Computed values

triclinic AgAl₁₃Na₂Te₂₀ [No. 1] | r2SCAN | volume: 32.4 Å³ per atom
trigonal Bi₃Li₇Pt₂ [No. 164], (0001) surface | r2SCAN (remark: on the first side of (0001), next to Pt) | energy of H2's fragments side by side in r2SCAN: -0.27 eV
tetragonal AlGaN₂ [No. 122] | derived from a search for surface states (r²SCAN) (remark: may differ on a face or cut of like energy) | share of the crystal's semilocal gap that the face keeps: 80 %
TiCo2Be [Fm-3m] | r2SCAN | shear modulus: 127 GPa | Young's modulus: 317 GPa
tetragonal Ca₂ClKSb₂Te₂Y₂Zr [No. 129] | LDA | volume: 27.6 Å³ per atom
tetragonal I₂InLi [No. 122], (2 1 3) surface | r²SCAN+rVV10 (remark: perhaps lowered by a distortion) | surface energy: 0.18 J/m²
tetragonal As₂Ni₄Ti [No. 136], (1 0 1) surface | r2SCAN | work function: 4.41 eV
orthorhombic AlAsGe₂ [No. 25], hydrogen interstitial (Hᵢ) | the study of a defect (r²SCAN+rVV10, against HSE06's band edges) | defect's formation energy in mid-gap, under the growth that favours it: 1.71 eV